Computed values

Ni3Fe in R-3m, [0001] axis strained by -3.6%, remaining dimensions unchanged
functional: PBEsol
near-Fermi-level density of states (DOS, window half-width ≈ 0.2 eV): 1.178 states/eV per atom
mean carrier speed at the Fermi energy: 2.733 10⁵ m/s
electron spin polarization in an energy window around EF: -65.74 %
max. atomic spin moment ms: 2.408 μB
E_strained − E_unstrained: 21.20 meV/atom
σ_uniaxial (tensile > 0): -17.98 GPa
expt.: unstrained Ni3Fe (Pm-3m): ordered moment = 3 μB (for Fe, ordered alloy, approximate value, neutron scattering)

ordered In0.4Ga0.6N in R3m
functional: SevenNet-l3i5+D3(BJ) (machine-learned potential)
stiffness matrix element C44: 52.79 GPa
Hill-averaged Poisson ratio: 0.312
Vickers hardness (empirical model): 9.977 GPa
longitudinal sound speed in the polycrystalline material: 6.140 km s⁻¹
isotropic aggregate VS: 3.211 km s⁻¹
Debye temperature from elastic constants: 452.7 K